First-principles data

Crystal; Symmetry; Case; lab value; Functional; Remark; Result
brookite TiO2; Pbca; -1.5% biaxial strain in the (100) plane; -; GFN1-xTB (tight binding); -; softest optical mode frequency at q = 0 (negative if unstable) 90.03 cm-1
Al2PAs; P3m1; -; -; GFN1-xTB (tight binding); -; softest optical mode frequency at q = 0 (negative if unstable) 67.33 cm-1
Al3Ga4N4Sb3; Cm, #8; -; -; MACE-MPA-0 (machine-learned potential); doubtful: it relaxed to a cell whose proportions differ from the given one's by over 8%; softest optical mode frequency at q = 0 (negative if unstable) 40.03 cm-1
rock-salt SiC; Fm-3m; +1% biaxial strain in the (001) plane; -; GFN1-xTB (tight binding); -; softest optical mode frequency at q = 0 (negative if unstable) 226.0 cm-1
zincite (zinc(II) oxide); -; -; -; PBE+D3; -; softest optical mode frequency at q = 0 (negative if unstable) 116.1 cm-1
S4SnZr; -; nanosheet, uniaxial strain of +0.75% in the sheet plane, transverse to the shortest primitive vector; -; DFT-PBEsol; -; softest optical mode frequency at q = 0 (negative if unstable) 27.16 cm-1
AgCoSi2; Pmn21, #31; -; -; MACE-MPA-0 (machine-learned potential); -; softest optical mode frequency at q = 0 (negative if unstable) 55.23 cm-1
Ba2ZrSnO6; P4/mmm; -; -; rigid-ion Morse (force field); -; softest optical mode frequency at q = 0 (negative if unstable) 97.13 cm-1
NaNO2; Imm2; -0.8% uniaxial strain along [001]; -; MACE-MPA-0+D3(BJ) (machine-learned potential); -; softest optical mode frequency at q = 0 (negative if unstable) 138.9 cm-1
InNaS2; R-3m, #166; -; -; DFT-PBEsol; -; "softest optical mode frequency at q = 0 (negative if unstable) 121.8 cm-1; mean high-frequency relative permittivity 6.010; direction-averaged n(0) 2.451; birefringence Δn (ne − no) -0.361"
SiGe; P63mc; -4.5% biaxial strain in the (11-20) plane, other dimensions held; -; Tersoff (force field); -; softest optical mode frequency at q = 0 (negative if unstable) 69.36 cm-1
zinc-blende aluminium phosphide; F-43m, #216; biaxially strained by +2.25% in the (001) plane; -; PET-OMAD-S (machine-learned potential); -; softest optical mode frequency at q = 0 (negative if unstable) 417.1 cm-1
CuILuN; P3m1, #156; -; -; DFT-PBEsol; -; softest optical mode frequency at q = 0 (negative if unstable) 49.14 cm-1
PAsO4; Pnma; -2.4% biaxial strain in the (001) plane, other dimensions held; -; r2SCAN+rVV10; -; softest optical mode frequency at q = 0 (negative if unstable) 58.45 cm-1
PbSe; -; sheet, +1% uniaxial strain in its plane, at right angles to a shortest lattice vector; -; PET-OMat-S (machine-learned potential); -; softest optical mode frequency at q = 0 (negative if unstable) 19.22 cm-1
4H-zinc sulphide; P63mc, #186; biaxially strained by +1.6% in the (0001) plane; "unstrained ZnS (ZnS type): electronic permittivity 5.07; unstrained ZnS (cubic, F-43m): refractive index 2.36 (polycrystal, at 600 nm, CVD, hot isostatically pressed, multispectral grade)"; DFT-PBEsol; -; "softest optical mode frequency at q = 0 (negative if unstable) 52.57 cm-1; mean high-frequency relative permittivity 6.042; direction-averaged n(0) 2.458"
Al4As2PSb; Cm, #8; -; -; DFT-PBE; -; softest optical mode frequency at q = 0 (negative if unstable) 63.62 cm-1
CdMgO4Zn2; Pmm2, #25; biaxially strained by -2% in the (100) plane; -; DFT (LDA); -; softest optical mode frequency at q = 0 (negative if unstable) 69.48 cm-1
ordered Sn0.125Si0.375Ge0.5; I-42m, #121; +1.2% [001]/[110] shear strain; -; DFT-PBEsol; -; softest optical mode frequency at q = 0 (negative if unstable) 75.42 cm-1
PtPdGa2; P4/mmm; -; -; AM05; -; softest optical mode frequency at q = 0 (negative if unstable) 58.28 cm-1
PtCu2; P-3m1; +0.5% biaxial strain in the (0001) plane; -; PET-MAD-S 1.6 (machine-learned potential); -; softest optical mode frequency at q = 0 (negative if unstable) 84.21 cm-1
Ba2BiO6Ta; Pmm2, #25; -; -; DFT-r2SCAN; -; softest optical mode frequency at q = 0 (negative if unstable) -39.43 cm-1
MoWO6; P4mm; -2.4% biaxial strain in the (001) plane; -; DFT-PBE; -; softest optical mode frequency at q = 0 (negative if unstable) -456.3 cm-1
t-tellurium; -; -; -; rVV10; -; softest optical mode frequency at q = 0 (negative if unstable) 78.89 cm-1